compound & space group & system & theory & remark & result \\
\hline
NbPo$_{2}$H & R3m, No. 160 & - & r²SCAN+D3(BJ) & - & harmonic mean of the directional hole effective masses 0.366 m₀ \\
RbKN$_{6}$ & I422, No. 97 & - & PBEsol & - & harmonic mean of the directional hole effective masses 1.624 m₀; modulus of rigidity (Hill average) 11.18 GPa; VRH-averaged elastic modulus E 28.53 GPa; highest Γ-point phonon frequency of the simulation cell 2166 cm^-1; KN$_{3}$–RbN$_{3}$ mixing energy (I4/mcm endmembers as reference) 3.958 meV per atom; Poisson's ratio from the Hill-averaged bulk and shear moduli 0.276 \\
SnGe2SiTe2S6 & P1 & - & SCAN+rVV10 & - & harmonic mean of the directional hole effective masses 1.051 m₀ \\
Al2Ga3P2As3 & Cm & - & r²SCAN+D3(BJ) & - & harmonic mean of the directional hole effective masses 0.331 m₀ \\
MgCdZn$_{3}$Te$_{5}$ & Imm2, No. 44 & - & r2SCAN & - & harmonic mean of the directional hole effective masses 0.315 m₀ \\
HfTiSnS6 & Cm & sheet, 2 layers & rVV10 & - & harmonic mean of the directional hole effective masses 0.446 m₀ \\
KNaZnSe$_{2}$ & C2/c, No. 15 & - & r2SCAN & - & harmonic mean of the directional hole effective masses 0.898 m₀ \\
Ca$_{3}$Bi$_{3}$As$_{2}$PSeS$_{2}$ & P1, No. 1 & - & GLLB-SC & - & harmonic mean of the directional hole effective masses 0.498 m₀ \\
Cd$_{4}$Mg$_{3}$ZnO$_{8}$ & P1, No. 1 & - & mBJ & doubtful & harmonic mean of the directional hole effective masses 1.366 m₀ \\
Pb3CdSeTe3 & Cm & - & BEEF-vdW & - & harmonic mean of the directional hole effective masses 0.286 m₀ \\
Cd$_{4}$HgSeTe$_{4}$ & Imm2, No. 44 & - & PBEsol & doubtful: the gap is so narrow that the bands may be inverted & harmonic mean of the directional hole effective masses 0.093 m₀ \\
InBiS & C2/m, No. 12 & freestanding sheet, 1 layer & optB88-vdW & - & harmonic mean of the directional hole effective masses 0.157 m₀ \\
Ga$_{2}$GeSe & I-42d, No. 122 & - & HSE06 & doubtful & harmonic mean of the directional hole effective masses 0.150 m₀ \\
BeHgS$_{2}$ & Pmn2$_{1}$, No. 31 & - & r2SCAN & - & harmonic mean of the directional hole effective masses 0.965 m₀; modulus of rigidity (Hill average) 32.34 GPa; VRH-averaged elastic modulus E 84.28 GPa; highest Γ-point phonon frequency of the simulation cell 558.3 cm^-1; Poisson's ratio from the Hill-averaged bulk and shear moduli 0.303; polycrystalline longitudinal sound velocity 4.421 km/s \\
barium gallate & Fd-3m, No. 227 & - & MS-B86bl & - & harmonic mean of the directional hole effective masses 1.956 m₀ \\
ScBiSb2Se6 & Cm & - & SG4 & - & harmonic mean of the directional hole effective masses 0.518 m₀ \\
tetragonal SnTiO$_{3}$ & - & - & PBEsol & - & harmonic mean of the directional hole effective masses 0.458 m₀ \\
rock-salt barium oxide & Fm-3m, No. 225 & - & MVS & - & harmonic mean of the directional hole effective masses 1.001 m₀ \\
Hf$_{5}$S$_{7}$Se$_{3}$ & Cm, No. 8 & - & r²SCAN+D3(BJ) & - & harmonic mean of the directional hole effective masses 0.463 m₀ \\
digallium pentatelluride & Cmc2$_{1}$, No. 36 & freestanding sheet, 2 layers & rVV10 & - & harmonic mean of the directional hole effective masses 0.401 m₀ \\
TiPtO$_{4}$ & I4$_{1}$md, No. 109 & - & r2SCAN & - & harmonic mean of the directional hole effective masses 1.444 m₀ \\
Ba$_{2}$MgS$_{2}$I$_{2}$ & I4/mmm, No. 139 & - & N12 & - & harmonic mean of the directional hole effective masses 0.915 m₀; modulus of rigidity (Hill average) 19.33 GPa; VRH-averaged elastic modulus E 48.25 GPa; elastic constant C$_{11}$ 67.98 GPa; elastic constant C$_{12}$ 28.51 GPa; elastic constant C$_{13}$ 16.18 GPa \\
zinc-blende beryllium telluride & - & - & r2SCAN & - & harmonic mean of the directional hole effective masses 0.285 m₀ \\
CsNaCuP & P2$_{1}$/m, No. 11 & - & WC & - & harmonic mean of the directional hole effective masses 1.006 m₀ \\
LiCrCoIO6 & R3 & - & PBEsol & - & harmonic mean of the directional hole effective masses 2.482 m₀; LiCo$_{2}$IO$_{6}$–LiCr$_{2}$IO$_{6}$ mixing energy (R3 endmembers as reference) 12.87 meV per atom \\
Ga$_{2}$Al$_{3}$As$_{3}$Sb$_{2}$ & I-4m2, No. 119 & - & LDA & - & harmonic mean of the directional hole effective masses 0.131 m₀ \\
ScBiTe$_{3}$ & R3m, No. 160 & - & r2SCAN & - & harmonic mean of the directional hole effective masses 0.516 m₀ \\
Cd$_{2}$HgZn$_{2}$S$_{5}$ & Cm, No. 8 & - & r2SCAN & - & harmonic mean of the directional hole effective masses 0.357 m₀; Hg$_{3}$Zn$_{2}$S$_{5}$–Cd$_{3}$Zn$_{2}$S$_{5}$ mixing energy (Cm endmembers as reference) 0.354 meV per atom \\
rubidium hexaiodostannate & P2$_{1}$/c, No. 14 & - & PBEsol & doubtful & harmonic mean of the directional hole effective masses 2.129 m₀ \\
Al$_{2}$SiO$_{5}$ & Cmcm, No. 63 & - & PBEsol & - & harmonic mean of the directional hole effective masses 2.231 m₀ \\
RbKGeF$_{6}$ & P3m1, No. 156 & - & PBEsol & doubtful & harmonic mean of the directional hole effective masses 7.606 m₀; polycrystalline longitudinal sound velocity 3.328 km/s; polycrystalline shear wave velocity 1.791 km/s; Θ$_{D}$ (elastic) 241.4 K \\
Ba$_{3}$GeO & I4/mcm, No. 140 & - & r2SCAN & doubtful: the gap is so narrow that the bands may be inverted & harmonic mean of the directional hole effective masses 0.125 m₀ \\